Calculated properties

When ZrNi2Ge [P63/mmc] is calculated with PBEsol, the lowest q = 0 optical phonon frequency ν_opt (minus sign if imaginary) is 116.0 cm-1, the phonon-limited basal-plane resistivity at 300 K is 24.19 μΩ·cm, the phonon resistivity ρph parallel to c at T = 300 K is 90.20 μΩ·cm, the λe-ph is 0.389 and the electronic mean free path ℓ at 300 K is 5.682 nm. When Cd2ZnS2Te [Imm2] is calculated with Stillinger-Weber (force field), the bulk modulus K is 65 GPa. When Na2InPS4 [I-42m] is calculated with r²SCAN, the crystallographic density Dx is 2.691 g/cm³, the avg. NN distance rNN is 2.382 Å, the lattice parameter a is 7.065 Å, the lattice parameter c is 7.914 Å and the mean In-site bond distance (CN = 8) is 3.387 Å. We ran SevenNet-0 (machine-learned potential) on V4ZnInN2 [P-6m2] and found that its volume is 13 Å^3/atom.